Computed values

AM05 run on GaIn3S4Te2 (space group Cm), neutral indium vacancy defect (v(In)) (site 3 of 3), simulation box of 30 atoms finished: D(E) averaged from about 0.4 eV below to about 0.4 eV above EF = 0.185 states/eV per atom
r2SCAN-L run on AlC3Ta2Ti2 (space group P3m1), nitrogen atom occupying a carbon lattice site (N(C)) (site 2 of 6), doped with 16.7% nitrogen finished: D(E) averaged from about 0.4 eV below to about 0.4 eV above EF = 0.327 states/eV per atom
HSE06 hybrid DFT run on Cu2HgSnTe4 (space group I-42m), palladium atom occupying a tin lattice site (Pd(Sn)), 1 out of 4 (remark: doubtful: a missing or small moment may come from starting with too little spin, or none) finished: substitution energy = 1.39 eV
DFT (PBEsol) run on O2Rb (space group C2/c), (010) face, d_slab = 9.0 Å finished: surface formation energy = 0.25 J/m2
PET-OMAD-S (machine-learned potential) run on Ba4I2PdSe (space group P2/m), neutral barium vacancy defect (v(Ba)) (next to 3 I, 1 Pd and 2 Se), 32-atom supercell, elemental reference states finished: energy of formation = 1.17 eV
rev-vdW-DF2 run on BaRh2Sb (space group R-3m), germanium atom occupying an antimony lattice site (Ge(Sb)), 1 out of 8 (remark: doubtful: it includes the strain energy of another functional's geometry) finished: substitution energy = -0.25 eV
DFT (PBEsol) run on GaMg3 (space group Pm-3m), (311) face, d_slab = 11.7 Å finished: work function Φ = 3.67 eV
r2SCAN meta-GGA run on Fe7Ir (space group P4/mmm), silver atom occupying an iridium lattice site (Ag(Ir)), 1 out of 4 finished: a-axis length = 4.108 angstrom, cell length c = 5.821 angstrom, average of the 8 shortest interatomic distances from the doping site = 2.580 angstrom, relative change in mean atomic volume = 0.601 %